Calculated properties

bixbyite In2O3 in Ia-3, vacancy of In, charge +2, spin 3/2, on the In site with 6 O at a mean 2.19 Å, about C2 symmetry, nucleus: In with 6 O at 2.15 to 2.24 Å, 4.79 Å from the atom with the most spin by hybrid DFT (HSE06) (remark: a lower, rearranged state exists; the state is in doubt; the ground state is unsure; the isotropic part lacks core polarization) → isotropic ¹¹⁵In hyperfine coupling a -5.52 MHz, axial ¹¹⁵In hyperfine coupling b (A∥ = a + 2b) -0.14 MHz
InGaZnO4 in P2/m, N on O's site next to Zn on Ga's site, Ga and Zn ordered in rows, charge +1, spin 1/2, on the O site with 2 Ga and 2 Zn at a mean 1.99 Å, about Cs symmetry, nucleus: In with 5 O at 2.10 to 2.17 Å, 4.1 Å from the atom with the most spin, mean of 2 alike by r²SCAN on HSE06 geometries (remark: this charge is never the stable one; the isotropic part lacks core polarization) → isotropic ¹¹⁵In hyperfine coupling a -6.45 MHz, axial ¹¹⁵In hyperfine coupling b (A∥ = a + 2b) 0.68 MHz